First-principles data

With RPBE, we obtain for the (111) face of ThIr2B2 [Fddd] an adsorption energy of C by RPBE of 2.10 eV. With r2SCAN, we obtain for Pt3Sb [I4/mmm] a density of 17.46 g/cm³, an energy above competing phases of 79 meV/atom, a cohesive energy of 5.08 eV/atom and a states at Fermi level of 0.13 per eV per atom. Calculations on Co5Ir3P4 [P-4m2] with r2SCAN yield a magnetic moment of 0.00 μB per atom. Calculations on the (111) face of antifluorite Li2Se with r2SCAN+rVV10 yield an ionization energy of 4.74 eV. With PBEsol, we obtain for LiMgHfPd [P4/nmm] a calculated band gap of 0.00 eV. With r2SCAN, we obtain for ZnAl2Rh2O7 [R3m] a calculated least direct gap of 2.26 eV. With r2SCAN, we obtain for a sodium interstitial in Na4MoO5 [P-1] a binding energy of one added Na atom of -0.40 eV, a voltage for one added Na atom of -0.40 V, a volume that one added Na atom takes up of 41.9 Å³ and a change of the cell's net moment with one Na atom added of 1 μB. With r2SCAN, we obtain for the (110) face of half-Heusler MgNiSb (no spin) a work function of 4.26 eV. With r2SCAN, we obtain for Si: silicon with 3 B added and 1 Si removed, in charge state −1, structure 60b70d an energy from the start of 0.09 eV. With r2SCAN, we obtain for NaLuO2 [C2/c] a volume of 12.8 Å³ per atom. Calculations on ScTi10As12 [R3m] with r2SCAN yield a magnetic moment of 0.00 μB per atom. Calculations on BaCN2 [R-3m] with HSE06 yield a calculated band gap of 4.04 eV. With GW (G₀W₀@r2SCAN), we obtain for perovskite KZnF3 [Pm-3m] a calculated band gap of 8.41 eV. With VASP (mBJ), we obtain for InAs (ε = +1.2%) a log10 of the direct electron Auger coefficient Cn of -26.88 cm⁶/s, a log10 of the direct hole Auger coefficient Cp of -27.81 cm⁶/s and a height of the lowest X or L valley of 1.05 eV. With HSE06+D3, we obtain for Tl2PdSe2 [Pbam] a formation energy of -0.41 eV per atom. Calculations on Ba2Zn3O4Cl2 [I4/mmm] with r2SCAN yield a density of 4.72 g/cm³ and a cohesive energy of 4.14 eV/atom. Calculations on NpPd2Si2 [I4/mmm] with r2SCAN yield a density of 9.66 g/cm³, an energy above competing phases of -67 meV/atom, a cohesive energy of 5.22 eV/atom and a states at Fermi level of 0.56 per eV per atom. With VASP (PBEsol with hybrid band edges), we obtain for InAs with 47% GaAs, doped with 10^19.3 cm⁻³ Mg, grown at 500 °C with anion share 1 (remark: in holes, at the solubility limit) a log10 of the doping limit per cm³ of 18.07. Calculations on Ge–35% Si alloy with gallium doping of 10^20.37 cm⁻³, grown at 900 °C under a hydrogen partial pressure of 10^−1.5 bar and post-annealed at 650 °C with HSE (25% exact exchange in Si, 33% in Ge) yield an acceptor level of 0.0244 eV. Calculations on polar-phase HfO2 containing an isolated silicon atom at chemical potential Δμ(O) = −2 eV with our DFT code (r2SCAN, Freysoldt) yield a depth of the first electron of 0.563 eV, an optical depth of the first electron of 2.47 eV, a correlation energy U of 0.172 eV and a binding energy of 0.000 eV. With r2SCAN, we obtain for Ba2Sc3Rh9 [P4/mmm] a volume of 19.9 Å³ per atom. With r2SCAN, we obtain for GaAcO3 [Pm-3m] a volume of 12.3 Å³ per atom. With r2SCAN, we obtain for LiSiBO4 [Pc] a formation energy of -2.77 eV per atom. With r2SCAN, we obtain for IrPS [P21/c] a magnetic moment of 0.00 μB per atom.